Relaxed structures from a DFT study of interstitial H near the interface of Si3N4 on Si(111)

They can include metastable forms and reference structures, such as a clean host or a free molecule. Learned potentials proposed many of the starting structures, and made any amorphous part.

A periodic cell (H26N83Si172, charge +1), relaxed in r2SCAN:
281
Lattice="11.5491 0 0 0 13.3358 0 -0.9832 0.6514 26.3475" pbc="T T T"
Si 1.612 3.392 0.493
Si 7.428 6.512 0.46
Si 11.144 6.689 0.473
Si 3.618 6.93 0.573
Si 11.22 0.311 0.73
Si 5.275 3.606 0.708
Si 1.791 10.187 0.663
Si 5.689 10.213 0.716
Si 3.491 0.189 0.766
Si 9.323 10.239 0.925
Si 9.349 3.386 0.993
Si 7.488 0.184 1.147
Si 1.645 5.692 1.178
Si 11.321 9.004 1.266
Si 7.476 8.859 1.387
Si 5.443 5.767 1.532
Si 3.689 9.104 1.46
Si 1.573 12.4 1.491
Si 5.463 12.41 1.549
Si 3.485 2.385 1.569
Si 7.262 2.48 1.6
Si 9.324 5.666 1.591
Si 11.326 2.412 1.716
Si 9.431 12.422 1.802
Si 1.673 5.695 3.663
Si 11.326 9.018 3.719
Si 7.45 8.987 3.79
Si 3.639 9.058 3.817
Si 3.558 2.393 3.913
Si 7.388 2.424 3.939
Si 9.354 5.716 3.929
Si 5.513 5.753 3.892
Si 1.632 12.4 3.863
Si 5.485 12.414 3.889
Si 11.307 2.384 4.024
Si 9.426 12.394 4.082
Si 1.694 7.908 4.532
Si 3.567 4.624 4.63
Si 11.318 4.633 4.647
Si 9.398 7.953 4.616
Si 3.571 11.276 4.611
Si 7.421 11.252 4.6
Si 1.671 1.26 4.743
Si 5.486 1.292 4.707
Si 9.33 1.308 4.746
Si 7.418 4.629 4.71
Si 5.526 7.96 4.677
Si 11.333 11.213 4.684
Si 1.695 7.911 6.927
Si -0.256 4.612 7.013
Si 3.589 4.604 7.016
Si 9.379 7.943 6.98
Si 5.517 7.959 7.029
Si -0.232 11.271 7.022
Si 3.592 11.278 6.955
Si 7.413 11.28 6.974
Si 1.68 1.274 7.087
Si 5.513 1.291 7.056
Si 9.339 1.286 7.094
Si 7.442 4.62 7.052
Si 1.691 10.144 7.714
Si 9.352 10.176 7.708
Si 1.653 3.514 7.84
Si -0.237 6.829 7.751
Si 3.604 6.812 7.796
Si 7.437 6.844 7.789
Si 5.498 10.189 7.799
Si -0.262 13.514 7.836
Si 3.612 13.472 7.797
Si 5.53 3.514 7.856
Si 9.357 3.502 7.859
Si 7.406 13.491 7.862
Si 1.691 10.177 10.037
Si 9.353 10.176 10.031
Si -0.234 6.816 10.097
Si 7.417 6.827 10.137
Si 3.631 13.464 10.131
Si 1.643 3.521 10.214
Si 5.568 3.511 10.243
Si 9.343 3.481 10.235
Si 3.628 6.785 10.165
Si 5.497 10.188 10.164
Si -0.253 13.55 10.205
Si 7.403 13.486 10.258
Si -0.251 9.073 10.708
Si 3.607 2.363 10.82
Si 3.559 9.023 10.833
Si 7.446 9.062 10.833
Si 9.356 5.739 10.869
Si 1.694 12.392 10.871
Si 9.375 12.366 10.872
Si 1.68 5.756 10.996
Si -0.282 2.443 11.102
Si 5.549 5.722 11.104
Si 5.476 12.365 11.11
Si 7.444 2.35 11.161
Si -0.274 9.07 12.995
Si 3.583 2.364 13.114
Si 3.48 9.04 13.145
Si 9.356 5.804 13.19
Si 7.397 9.059 13.151
Si 9.394 12.34 13.193
Si 1.675 12.446 13.208
Si 1.769 5.807 13.382
Si -0.3 2.576 13.532
Si 7.471 2.314 13.644
Si 5.593 5.727 13.55
Si 5.394 12.327 13.557
Si 9.37 8.044 13.88
Si -0.192 11.238 13.875
Si 1.648 1.361 14.012
Si 5.431 8.078 14
Si 7.456 11.235 13.984
Si 3.627 4.492 14.078
Si 1.532 8.056 14.071
Si -0.252 5.033 14.199
Si 3.389 11.114 14.173
Si 9.547 1.064 14.276
Si 5.297 1.243 14.316
Si 7.637 4.661 14.344
H 7.646 11.02 15.462
N 9.686 8.214 15.6
N 5.384 8.67 15.63
N 0.157 11.197 15.619
N 1.904 1.468 15.731
N 3.486 3.905 15.689
H 7.093 2.122 15.807
N -0.536 5.86 15.823
N 1.047 8.415 15.802
N 3.008 10.445 15.819
N 9.884 13.578 15.848
N 8.097 4.808 16.047
H 9.375 9.104 15.978
N 4.732 1.276 16.062
H 6.871 12.761 16.134
H 6.122 8.3 16.227
Si 3.273 2.277 16.303
Si -0.416 7.604 16.317
Si 1.34 10.087 16.322
H 1.522 0.761 16.364
Si 9.731 4.999 16.643
Si 4.3 9.548 16.625
H -0.311 3.139 16.658
Si -0.546 12.37 16.651
N 7.144 2.237 16.821
N 10.273 3.371 16.863
N 7.044 12.952 17.131
Si 8.86 13.37 17.201
Si 7.111 3.949 17.265
Si 4.004 4.41 17.272
Si 5.824 1.303 17.394
N 5.617 4.581 17.499
H 3.23 7.621 17.534
H 8.2 7.836 17.55
H 3.52 12.415 17.555
H 1.991 5.471 17.671
N 5.224 10.557 17.668
N 9.697 11.906 17.674
N 0.672 13.046 17.719
N 3.662 8.502 17.805
N 3.224 2.89 17.89
N 2.932 5.551 18.042
N 1.001 10.396 18.021
Si 6.624 11.424 18.043
N 10.853 8.146 18.054
H 0.345 0.559 18.174
N 9.601 5.788 18.172
Si 9.645 2.726 18.308
N 9.367 1.046 18.45
Si 9.294 7.412 18.414
N 7.881 10.337 18.534
N 3.234 12.165 18.497
N 8.162 3.606 18.65
Si 1.571 11.928 18.707
H 10.145 5.369 18.918
N 5.103 1.471 19.023
Si 0.104 9.329 19.044
H 0.171 3.469 19.189
Si 4.466 11.174 19.178
Si 9.271 11.204 19.15
Si 4.449 8.384 19.311
N 6.142 8.113 19.373
N 5.915 12.107 19.422
H 7.306 1.001 19.478
Si 3.71 2.588 19.462
N -0.607 2.88 19.46
Si 7.372 9.232 19.694
Si 3.069 5.592 19.754
H 1.654 1.607 19.934
Si 8.673 0.656 19.959
N 8.491 7.761 20.009
N 10.361 10.149 20.013
Si 7.782 4.183 20.183
N 3.719 7.13 20.162
Si 5.596 13.603 20.152
N 4.043 4.168 20.278
N 6.59 5.413 20.28
N 4.155 9.832 20.264
N 8.598 12.317 20.31
N 1.202 9.006 20.357
N 1.516 11.968 20.436
N 2.416 1.988 20.49
N 1.522 6.118 20.54
Si 6.827 7.007 20.48
Si 2.21 7.692 20.845
H 9.094 7.859 20.835
N 9.277 4.526 20.939
Si 10.367 3.156 21.037
N 9.141 1.815 21.15
N 6.758 3.243 21.236
Si 5.492 4.418 21.229
N 7.212 9.934 21.217
N 4.386 12.933 21.229
Si 1.374 10.492 21.377
N 6.57 0.661 21.548
Si 2.779 12.515 21.61
Si 7.759 11.537 21.725
N 0.351 3.914 21.794
Si 10.23 10.095 21.796
Si 0.673 5.576 21.917
Si 7.595 1.97 21.981
Si 3.782 9.658 22.041
N 6.531 7.356 22.148
Si 2.056 1.971 22.208
N 2.756 10.946 22.336
N 2.742 8.271 22.384
Si 9.423 5.046 22.527
N -0.835 6.204 22.535
N 0.165 10.438 22.523
Si 6.613 8.975 22.557
N 9.14 11.169 22.605
Si 5.495 13.134 22.553
N 2.433 13.686 22.746
N 9.619 8.697 22.764
N 5.177 4.996 22.87
N 6.546 11.9 23
H 2.622 5.498 23.105
N 5.093 9.561 23.069
N 0.585 1.908 23.187
N 3.321 2.704 23.239
N 8.053 5.511 23.325
N 1.702 5.897 23.289
N 9.945 3.594 23.373
Si 6.453 6.114 23.399
Si 0.098 3.518 23.493
N 7.804 1.901 23.669
Si 10.494 7.477 23.663
Si 1.989 7.554 23.785
Si 8.921 9.925 23.802
Si 3.296 1.08 24.017
Si 4.38 3.859 24.003
N 4.96 13.912 23.984
N 0.437 8.213 24.139
N 7.301 9.542 24.085
Si 5.958 10.666 24.077
Si 0.212 9.952 24.186
Si 6.348 1.525 24.56
Si 9.121 2.665 24.582
Si 0.579 1.699 24.898
N 5.592 2.985 24.866
N 10.191 10.177 24.909
Si 8.354 5.708 25.01
H 3.924 7.982 24.978
H 2.059 11.186 24.984
N 9.684 6.88 25.133
N 0.626 3.484 25.16
H 6.27 3.657 25.222
N 6.728 6.454 25.157
N 2.978 7.67 25.178
H 4.952 12.267 25.222
N 10.342 1.462 25.345
H 3.344 5.562 25.325
N 1.153 10.839 25.273
H 10.151 11.105 25.313
N 2.163 0.99 25.372
N 3.864 4.694 25.394
N 5.064 11.264 25.376
N 8.55 4.036 25.587
H 7.66 13.319 25.597
H 8.15 11.282 25.834
N 7.054 0.752 25.857

A periodic cell (H26N83Si172, charge +1), relaxed in r2SCAN:
281
Lattice="11.5491 0 0 0 13.3358 0 -0.9832 0.6514 26.3475" pbc="T T T"
Si 1.602 3.39 0.503
Si 7.416 6.517 0.466
Si 11.13 6.68 0.482
Si 3.602 6.92 0.603
Si 11.205 0.31 0.721
Si 5.272 3.609 0.714
Si 1.771 10.18 0.677
Si 5.678 10.23 0.737
Si 3.478 0.19 0.769
Si 9.312 10.241 0.936
Si 9.337 3.379 0.985
Si 7.464 0.178 1.129
Si 1.629 5.687 1.194
Si 11.304 8.997 1.281
Si 7.462 8.863 1.391
Si 5.437 5.766 1.548
Si 3.678 9.106 1.464
Si 1.557 12.4 1.49
Si 3.478 2.386 1.568
Si 7.255 2.474 1.595
Si 9.308 5.661 1.591
Si 5.443 12.418 1.575
Si 11.315 2.41 1.713
Si 9.412 12.431 1.793
Si 1.661 5.698 3.671
Si 11.314 9.021 3.727
Si 7.441 8.991 3.793
Si 3.63 9.063 3.821
Si 3.549 2.397 3.912
Si 7.379 2.426 3.936
Si 9.343 5.718 3.929
Si 5.506 5.756 3.902
Si 1.617 12.404 3.864
Si 5.471 12.42 3.907
Si 11.295 2.389 4.021
Si 9.411 12.404 4.074
Si 1.684 7.914 4.534
Si 3.556 4.628 4.631
Si 11.307 4.636 4.648
Si 9.388 7.957 4.619
Si 3.556 11.279 4.616
Si 7.412 11.257 4.601
Si 1.661 1.266 4.738
Si 5.476 1.299 4.709
Si 9.32 1.315 4.743
Si 7.412 4.631 4.713
Si 5.518 7.965 4.678
Si 11.314 11.22 4.683
Si 1.687 7.92 6.925
Si 3.58 4.611 7.014
Si 11.286 4.621 7.01
Si 5.511 7.966 7.027
Si 9.372 7.952 6.981
Si -0.251 11.28 7.023
Si 3.58 11.282 6.958
Si 7.407 11.285 6.974
Si 1.671 1.283 7.08
Si 5.506 1.297 7.054
Si 9.33 1.296 7.089
Si 7.439 4.629 7.054
Si 1.673 10.154 7.71
Si 9.338 10.18 7.726
Si 1.644 3.522 7.836
Si 5.525 3.52 7.844
Si -0.242 6.839 7.75
Si 3.596 6.82 7.79
Si 7.433 6.856 7.79
Si 5.492 10.194 7.795
Si -0.271 13.525 7.827
Si 3.6 13.479 7.79
Si 9.354 3.511 7.856
Si 7.4 13.498 7.857
Si 1.671 10.19 10.03
Si -0.235 6.832 10.096
Si 7.418 6.848 10.138
Si 9.331 10.181 10.055
Si 3.62 13.473 10.121
Si 1.638 3.534 10.209
Si 5.567 3.513 10.222
Si 9.348 3.494 10.229
Si 3.622 6.798 10.154
Si 5.492 10.194 10.157
Si 7.401 13.494 10.249
Si -0.26 13.567 10.193
Si -0.264 9.086 10.72
Si 3.602 2.374 10.799
Si 3.545 9.041 10.809
Si 9.357 5.752 10.862
Si 7.423 9.071 10.886
Si 1.679 12.406 10.86
Si 9.375 12.383 10.87
Si 1.679 5.769 10.992
Si 7.45 2.361 11.14
Si -0.282 2.454 11.107
Si 5.549 5.723 11.066
Si 5.469 12.371 11.087
Si -0.281 9.087 13.009
Si 3.597 2.375 13.087
Si 3.473 9.054 13.115
Si 9.372 5.825 13.179
Si 7.366 9.083 13.223
Si 9.397 12.365 13.188
Si 1.649 12.471 13.195
Si 1.78 5.824 13.377
Si -0.287 2.587 13.543
Si 5.606 5.712 13.489
Si 5.4 12.341 13.517
Si 7.491 2.323 13.61
Si 9.357 8.059 13.887
Si -0.206 11.257 13.896
Si 1.671 1.382 14.009
Si 3.642 4.5 14.047
Si 5.382 8.025 13.991
Si 7.467 11.283 13.998
Si 1.534 8.072 14.071
Si 3.359 11.139 14.129
Si -0.238 5.046 14.192
Si 9.565 1.073 14.3
Si 5.326 1.251 14.26
Si 7.655 4.675 14.313
H 7.714 11.15 15.463
N 9.684 8.216 15.607
N 0.135 11.216 15.642
N 1.958 1.472 15.726
H 7.207 2.216 15.727
N 3.527 3.918 15.661
N 5.055 8.329 15.663
N -0.519 5.872 15.82
N 1.049 8.427 15.809
N 2.972 10.486 15.785
N 9.9 13.609 15.885
N 4.786 1.277 15.995
N 8.111 4.848 16.017
H 9.361 9.101 15.987
H 5.337 11.576 16.162
H 1.636 0.717 16.332
Si 3.345 2.284 16.276
Si -0.415 7.612 16.313
H 5.502 7.688 16.315
Si 1.324 10.103 16.32
Si 4.312 9.617 16.538
Si 9.734 5.021 16.624
N 7.193 2.309 16.742
H -0.308 3.159 16.653
Si -0.544 12.4 16.69
N 10.279 3.396 16.867
N 5.444 10.88 16.901
Si 7.117 3.989 17.232
Si 4.037 4.443 17.24
Si 8.802 13.384 17.199
Si 5.964 1.229 17.256
N 7.082 13.092 17.274
N 5.645 4.672 17.472
H 8.154 7.859 17.541
H 2.034 5.564 17.625
H 3.361 7.897 17.616
N 9.688 11.929 17.698
H 3.74 12.195 17.775
N 0.73 12.996 17.768
N 3.284 2.914 17.86
N 3.755 8.794 17.916
Si 6.603 11.549 17.944
N 2.971 5.593 18.014
N 0.999 10.367 18.04
N 10.832 8.146 18.055
H 0.528 0.575 18.161
N 9.58 5.806 18.157
Si 9.643 2.751 18.304
Si 9.258 7.43 18.391
N 9.374 1.064 18.464
N 7.798 10.389 18.542
N 8.152 3.621 18.639
N 3.303 12.02 18.669
Si 1.614 11.857 18.754
N 5.199 1.507 18.908
H 10.212 5.434 18.86
Si 0.077 9.314 19.051
Si 9.23 11.198 19.138
H 0.217 3.393 19.199
H 7.419 0.984 19.437
Si 3.796 2.599 19.419
N 6.109 8.185 19.424
Si 4.435 8.524 19.437
N 5.905 12.101 19.418
N -0.62 2.894 19.469
Si 3.095 5.622 19.723
Si 7.355 9.281 19.717
Si 4.38 11.526 19.925
Si 6.059 13.761 19.886
Si 8.869 0.622 20.002
H 1.968 1.281 19.991
N 8.464 7.791 20
N 10.311 10.128 20.017
N 3.693 7.189 20.139
Si 7.787 4.217 20.162
N 4.069 4.196 20.253
N 6.601 5.452 20.299
N 1.165 8.966 20.385
N 8.612 12.322 20.354
N 2.528 1.979 20.477
Si 6.808 7.053 20.499
N 4.163 9.88 20.489
N 1.495 11.888 20.508
N 1.545 6.096 20.553
H 9.08 7.865 20.817
N 9.274 4.526 20.941
Si 2.2 7.673 20.872
Si 10.377 3.174 21.043
N 9.145 1.806 21.18
N 6.766 3.257 21.209
Si 5.499 4.438 21.223
N 7.189 9.954 21.257
N 4.264 12.572 21.291
Si 1.311 10.406 21.426
N 6.466 0.701 21.512
N 0.362 3.899 21.793
Si 10.172 10.053 21.804
Si 7.77 11.529 21.774
Si 2.635 12.412 21.791
Si 0.669 5.563 21.914
Si 7.568 1.976 21.972
Si 2.064 2.02 22.183
N 6.494 7.385 22.172
Si 3.718 9.623 22.213
N 2.727 8.197 22.435
Si 9.408 5.049 22.526
N 10.705 6.198 22.522
N 0.091 10.381 22.544
N 2.602 10.848 22.518
Si 5.431 13.081 22.464
Si 6.574 8.999 22.606
N 9.139 11.156 22.645
N 2.424 13.73 22.741
N 9.566 8.667 22.786
N 5.182 4.996 22.87
N 6.551 11.935 23.002
N 0.586 1.919 23.184
N 3.301 2.737 23.246
H 2.569 5.425 23.178
N 5.066 9.579 23.188
N 8.04 5.522 23.323
N 1.654 5.847 23.325
N 9.939 3.597 23.367
Si 6.441 6.126 23.407
Si 0.096 3.528 23.504
N 7.783 1.886 23.653
Si 10.466 7.454 23.67
Si 1.949 7.499 23.829
Si 8.91 9.909 23.837
N 4.928 13.906 23.888
Si 3.284 1.113 24.016
Si 4.386 3.866 24.004
N 7.287 9.57 24.122
Si 5.966 10.716 24.123
N 0.407 8.182 24.161
Si 0.188 9.921 24.209
Si 6.317 1.484 24.519
Si 9.108 2.658 24.568
Si 0.57 1.699 24.894
N 5.563 2.941 24.855
N 10.175 10.143 24.945
Si 8.334 5.698 25.014
H 3.884 7.979 24.994
H 2.048 11.128 24.999
N 9.669 6.858 25.143
N 0.613 3.479 25.171
N 6.716 6.457 25.161
N 2.952 7.633 25.205
N 10.325 1.458 25.331
H 6.239 3.591 25.255
H 3.429 5.611 25.328
N 1.127 10.821 25.285
H 10.137 11.072 25.347
H 4.978 12.334 25.276
N 2.159 0.993 25.371
N 3.891 4.71 25.396
N 5.074 11.329 25.411
N 8.527 4.021 25.576
H 7.615 13.276 25.587
N 6.984 0.695 25.826
H 8.151 11.285 25.843

A periodic cell (H26N83Si172, charge +1), relaxed in r2SCAN:
281
Lattice="11.5491 0 0 0 13.3358 0 -0.9832 0.6514 26.3475" pbc="T T T"
Si 1.614 3.392 0.492
Si 7.43 6.51 0.453
Si 11.143 6.686 0.465
Si 3.617 6.928 0.566
Si 11.223 0.313 0.731
Si 5.277 3.604 0.701
Si 1.79 10.186 0.656
Si 5.687 10.212 0.715
Si 3.491 0.191 0.773
Si 9.321 10.241 0.922
Si 9.346 3.388 0.997
Si 7.492 0.186 1.147
Si 1.645 5.692 1.174
Si 11.318 9.004 1.251
Si 7.475 8.858 1.383
Si 5.444 5.765 1.525
Si 3.687 9.102 1.454
Si 1.574 12.399 1.491
Si 5.466 12.411 1.546
Si 3.488 2.388 1.57
Si 7.261 2.481 1.601
Si 9.324 5.668 1.591
Si 11.326 2.415 1.716
Si 9.434 12.422 1.801
Si 1.675 5.695 3.659
Si 11.329 9.018 3.71
Si 7.453 8.986 3.786
Si 3.641 9.057 3.812
Si 3.563 2.396 3.912
Si 7.391 2.425 3.938
Si 9.356 5.718 3.926
Si 5.517 5.752 3.885
Si 1.635 12.4 3.861
Si 5.49 12.415 3.886
Si 11.31 2.386 4.023
Si 9.43 12.394 4.08
Si 1.696 7.909 4.528
Si 3.57 4.626 4.628
Si 11.322 4.634 4.646
Si 9.403 7.955 4.613
Si 3.576 11.275 4.606
Si 7.425 11.252 4.597
Si 1.676 1.262 4.738
Si 5.49 1.293 4.705
Si 9.333 1.309 4.742
Si 7.422 4.63 4.707
Si 5.529 7.959 4.671
Si 11.337 11.212 4.679
Si 1.699 7.91 6.922
Si 3.597 11.278 6.949
Si -0.25 4.613 7.011
Si 3.593 4.606 7.015
Si 7.448 4.619 7.049
Si 9.385 7.942 6.976
Si 5.522 7.955 7.024
Si -0.225 11.272 7.017
Si 7.419 11.279 6.971
Si 1.687 1.279 7.081
Si 5.52 1.295 7.054
Si 9.345 1.288 7.089
Si 1.697 10.143 7.709
Si 9.361 10.175 7.701
Si 1.659 3.516 7.842
Si -0.23 6.829 7.752
Si 3.608 6.812 7.797
Si 7.442 6.843 7.785
Si 5.503 10.186 7.79
Si -0.253 13.517 7.825
Si 3.618 13.474 7.787
Si 5.535 3.518 7.857
Si 9.364 3.502 7.858
Si 7.411 13.491 7.857
Si 1.699 10.174 10.031
Si 9.37 10.172 10.022
Si -0.223 6.813 10.099
Si 7.425 6.819 10.133
Si 3.634 13.471 10.121
Si 1.65 3.521 10.218
Si 5.575 3.517 10.244
Si 9.356 3.479 10.234
Si 3.633 6.78 10.166
Si 5.501 10.17 10.155
Si -0.239 13.561 10.192
Si 7.421 13.5 10.253
Si -0.239 9.071 10.712
Si 3.617 2.366 10.826
Si 3.561 9.017 10.836
Si 7.462 9.06 10.812
Si 9.392 12.366 10.845
Si 9.366 5.737 10.87
Si 1.701 12.389 10.858
Si 1.688 5.754 11.009
Si -0.273 2.444 11.116
Si 5.554 5.727 11.114
Si 5.493 12.355 11.072
Si 7.452 2.358 11.163
Si -0.263 9.079 12.999
Si 3.577 2.388 13.12
Si 3.481 9.023 13.149
Si 7.403 9.012 13.126
Si 9.367 5.787 13.188
Si 9.489 12.403 13.157
Si 1.688 12.47 13.192
Si 1.771 5.812 13.397
Si 5.142 12.461 13.48
Si 7.476 2.314 13.639
Si -0.295 2.581 13.554
Si 5.598 5.732 13.564
Si 9.393 8.025 13.879
Si -0.155 11.245 13.891
Si 1.659 1.373 14.037
Si 5.432 8.084 14.026
Si 3.631 4.503 14.101
Si 1.528 8.058 14.09
Si 7.822 11.067 14.08
Si -0.245 5.033 14.217
Si 3.336 11.082 14.186
H 6.486 11.935 14.249
Si 9.542 1.087 14.32
Si 5.295 1.301 14.352
Si 7.64 4.663 14.355
N 9.686 8.208 15.596
N 5.408 8.734 15.629
H 7.977 10.893 15.554
N 0.153 11.225 15.629
N 1.945 1.447 15.743
N 3.508 3.886 15.695
H 7.128 2.127 15.796
N -0.535 5.863 15.83
N 1.037 8.428 15.809
N 2.991 10.454 15.826
N 9.846 13.578 15.857
N 8.1 4.808 16.045
H 9.358 9.087 15.986
N 4.769 1.257 16.071
H 6.163 8.397 16.226
Si 3.319 2.253 16.325
Si -0.419 7.605 16.332
Si 1.32 10.102 16.343
H 1.524 0.771 16.388
Si 4.304 9.577 16.643
H -0.293 3.168 16.684
Si 9.728 4.999 16.652
Si -0.581 12.397 16.669
N 7.162 2.241 16.808
N 10.276 3.372 16.846
N 7.04 12.999 17.241
Si 8.763 13.356 17.201
Si 7.105 3.936 17.266
Si 4.018 4.401 17.283
Si 5.941 1.153 17.377
N 5.628 4.612 17.491
H 3.228 7.625 17.515
H 8.197 7.84 17.541
H 3.516 12.432 17.579
H 1.99 5.431 17.677
N 5.217 10.579 17.68
N 9.671 11.901 17.663
N 0.651 13.061 17.734
N 3.662 8.503 17.794
N 3.242 2.881 17.899
N 2.932 5.539 18.039
N 0.988 10.404 18.032
Si 6.614 11.503 18.043
N 10.844 8.152 18.053
H 0.306 0.558 18.207
N 9.598 5.796 18.173
Si 9.643 2.709 18.289
N 9.385 1.034 18.433
Si 9.283 7.419 18.418
N 7.852 10.356 18.529
N 3.219 12.162 18.512
N 8.169 3.606 18.643
Si 1.555 11.942 18.72
H 10.108 5.363 18.936
N 5.129 1.434 19.009
Si 0.088 9.335 19.052
Si 9.247 11.209 19.142
H 0.162 3.502 19.16
Si 4.455 11.163 19.187
Si 4.44 8.377 19.308
N -0.598 2.891 19.432
N 6.133 8.114 19.369
H 7.333 1.059 19.537
Si 3.752 2.555 19.459
N 5.891 12.074 19.48
Si 7.348 9.252 19.684
Si 3.074 5.576 19.753
Si 8.695 0.662 19.948
H 1.645 1.686 19.923
N 8.481 7.773 20.003
N 10.345 10.153 20.011
Si 7.789 4.179 20.177
N 3.712 7.121 20.154
Si 5.585 13.59 20.171
N 4.06 4.157 20.272
N 6.6 5.413 20.281
N 4.132 9.816 20.266
N 8.597 12.324 20.313
N 1.188 9 20.36
N 1.504 11.97 20.45
N 2.437 1.972 20.494
N 1.522 6.107 20.535
Si 6.827 7.011 20.473
Si 2.204 7.685 20.837
H 9.083 7.875 20.828
N 9.284 4.523 20.934
Si 10.377 3.156 21.009
N 9.17 1.814 21.154
N 6.772 3.239 21.233
Si 5.503 4.411 21.224
N 7.204 9.935 21.219
N 4.372 12.956 21.263
Si 1.364 10.489 21.379
N 6.57 0.657 21.568
Si 2.771 12.513 21.626
Si 7.745 11.548 21.72
N 0.34 3.911 21.787
Si 10.214 10.103 21.793
Si 0.665 5.573 21.908
Si 7.61 1.962 21.975
Si 3.772 9.648 22.041
N 6.528 7.356 22.144
Si 2.068 1.959 22.209
N 2.746 10.936 22.341
N 2.734 8.258 22.381
Si 9.426 5.041 22.524
N -0.84 6.209 22.522
N 0.152 10.438 22.523
Si 6.606 8.975 22.554
N 9.125 11.172 22.607
Si 5.491 13.139 22.573
N 9.61 8.699 22.763
N 2.423 13.676 22.773
N 5.182 4.992 22.867
N 6.535 11.895 23.009
H 2.607 5.484 23.11
N 5.083 9.552 23.071
N 0.594 1.916 23.19
N 3.33 2.696 23.244
N 8.052 5.509 23.319
N 1.687 5.887 23.289
N 9.951 3.616 23.402
Si 6.453 6.114 23.39
Si 0.1 3.524 23.491
N 7.813 1.905 23.669
Si 10.486 7.478 23.653
Si 1.978 7.546 23.78
Si 8.91 9.926 23.8
Si 3.299 1.078 24.03
Si 4.388 3.856 24
N 4.963 13.912 24.012
N 0.429 8.211 24.139
N 7.291 9.536 24.088
Si 5.948 10.659 24.076
Si 0.202 9.95 24.183
Si 6.357 1.532 24.562
Si 9.124 2.672 24.586
Si 0.585 1.705 24.899
N 5.604 2.993 24.869
N 10.182 10.178 24.911
Si 8.353 5.705 25.001
H 3.916 7.975 24.966
H 2.048 11.191 24.972
N 9.682 6.876 25.129
N 0.635 3.487 25.163
H 6.289 3.67 25.203
N 6.729 6.453 25.153
N 2.971 7.663 25.173
H 4.945 12.262 25.22
H 3.339 5.555 25.32
N 1.146 10.838 25.268
H 10.144 11.113 25.3
N 2.163 0.994 25.384
N 10.348 1.468 25.351
N 3.865 4.692 25.39
N 5.056 11.259 25.378
N 8.541 4.039 25.595
H 7.666 13.326 25.598
H 8.142 11.287 25.835
N 7.07 0.765 25.862
